DFT results

rVV10 run on In₃GaTe₂SeS (Cm), +2.25% shear strain between [001] and [010] finished: lowest ω_opt(Γ) (< 0 if imaginary) = 35.91 cm-1
PBEsol run on barium fluoride (P6̄2m) finished: lowest ω_opt(Γ) (< 0 if imaginary) = 42.69 cm-1
LDA run on D03 Fe₃Ga finished: lowest ω_opt(Γ) (< 0 if imaginary) = 212.1 cm-1
PET-MAD-S 1.6 (machine-learned potential) run on Ba₂Cd₂Au₄LiZn (C222) finished: lowest ω_opt(Γ) (< 0 if imaginary) = 37.94 cm-1
HSE06 run on Rb₄H₄TeS₃ (Cm) finished: lowest ω_opt(Γ) (< 0 if imaginary) = 32.67 cm-1
LDA run on Sn₂SSe₂Te (P3m1) (remark: doubtful: it relaxed to a cell whose proportions differ from the given one's by over 8%) finished: lowest ω_opt(Γ) (< 0 if imaginary) = 36.34 cm-1
MACE-MPA-0 (machine-learned potential) run on GeN₃Cl (P2₁/m) (remark: doubtful: it relaxed to a cell whose proportions differ from the given one's by over 8%) finished: lowest ω_opt(Γ) (< 0 if imaginary) = -61.29 cm-1
vdW-DF2 run on L21 TiCu₂Al finished: lowest ω_opt(Γ) (< 0 if imaginary) = 131.9 cm-1
PET-MAD-S 1.6 (machine-learned potential) run on CdAsP (C2) finished: lowest ω_opt(Γ) (< 0 if imaginary) = 58.48 cm-1, orientation-averaged phonon thermal conductivity at room temperature = 3.492 W/m·K, mean κ_lat of the monoisotopic crystal at room temperature = 3.531 W/m·K
rVV10 run on Sn₃ZnO₄ (Amm2), -2% biaxial strain in the (001) plane finished: lowest ω_opt(Γ) (< 0 if imaginary) = 68.06 cm-1
PBEsol run on Li2LaBiTe4 (P2/m) finished: lowest ω_opt(Γ) (< 0 if imaginary) = 30.98 cm-1, average high-frequency dielectric constant = 12.42, polarization-averaged long-wavelength refractive index = 3.524
r2SCAN run on Mo2GaC (C2/m) finished: lowest ω_opt(Γ) (< 0 if imaginary) = 67.02 cm-1
PBEsol run on NaC₂S₂ (C2/m) finished: lowest ω_opt(Γ) (< 0 if imaginary) = 67.29 cm-1
PBEsol run on In4NAs3 (Amm2), -2.25% biaxial strain in the (001) plane finished: lowest ω_opt(Γ) (< 0 if imaginary) = 33.45 cm-1
PBEsol run on Cu5Au (C2/m), on the lattice of Cu5In finished: lowest ω_opt(Γ) (< 0 if imaginary) = 84.83 cm-1
PBEsol run on CaLaCu (Cmcm) finished: lowest ω_opt(Γ) (< 0 if imaginary) = 56.38 cm-1
PBEsol run on OsPdP (F4̄3m) finished: lowest ω_opt(Γ) (< 0 if imaginary) = 218.2 cm-1
PBEsol run on VCr₃ (Fm3̄m) finished: lowest ω_opt(Γ) (< 0 if imaginary) = 297.2 cm-1
vdW-DF2 run on Cs₂KIrH₆ (Fm3̄m) finished: lowest ω_opt(Γ) (< 0 if imaginary) = 73.00 cm-1
r2SCAN run on ferroelectric LiNbO3 (R3c) finished: lowest ω_opt(Γ) (< 0 if imaginary) = 156.1 cm-1, average high-frequency dielectric constant = 4.902, polarization-averaged long-wavelength refractive index = 2.214, birefringence Δn (n_e − n_o) = -0.057; vs experimental value: electronic permittivity = 4.5 (single crystal, at 1060 nm, square of refractive index at 1.06 um), refractive index = 2.286 (single crystal, n0), size of the birefringence = 0.09 (single crystal, at 589 nm)
PBEsol run on In3Ga2AlAs6 (C222) finished: lowest ω_opt(Γ) (< 0 if imaginary) = 55.67 cm-1, orientation-averaged phonon thermal conductivity at room temperature = 14.87 W/m·K, mean κ_lat of the monoisotopic crystal at room temperature = 14.92 W/m·K
LDA run on Li₂Ga (Cmcm), +2% uniaxial strain along [010] finished: lowest ω_opt(Γ) (< 0 if imaginary) = 82.08 cm-1
HSE06 run on HfTaIn₄ (P4/mmm), -1% biaxial strain in the (001) plane finished: lowest ω_opt(Γ) (< 0 if imaginary) = 62.06 cm-1
MACE-MPA-0 (machine-learned potential) run on Mg₃Sn₃Zn₂O₈ (P4mm) finished: lowest ω_opt(Γ) (< 0 if imaginary) = -57.28 cm-1
MACE-MPA-0 (machine-learned potential) run on InSn₃ (I4/mmm) finished: lowest ω_opt(Γ) (< 0 if imaginary) = 33.88 cm-1
MACE-MPA-0 (machine-learned potential) run on AgSi (Immm) finished: lowest ω_opt(Γ) (< 0 if imaginary) = 44.68 cm-1
HSE06 run on BaAuGa₃ (I4mm) finished: lowest ω_opt(Γ) (< 0 if imaginary) = 67.51 cm-1
PBEsol run on Cd₃ZnTe₃S (Pmm2), +2% uniaxial strain along [001], other dimensions held finished: lowest ω_opt(Γ) (< 0 if imaginary) = 31.59 cm-1
PBEsol run on CaY2O4 (Cmcm) finished: lowest ω_opt(Γ) (< 0 if imaginary) = 31.29 cm-1, average high-frequency dielectric constant = 4.215, polarization-averaged long-wavelength refractive index = 2.053
rVV10 run on SnZnSe2 (R3m) finished: lowest ω_opt(Γ) (< 0 if imaginary) = 32.25 cm-1
HSE06 run on CsZn2BO3Cl2 (R32), -1.5% biaxial strain in the (0001) plane, other dimensions held finished: lowest ω_opt(Γ) (< 0 if imaginary) = 33.74 cm-1
PBEsol run on indium oxide (P31c) finished: lowest ω_opt(Γ) (< 0 if imaginary) = -52.59 cm-1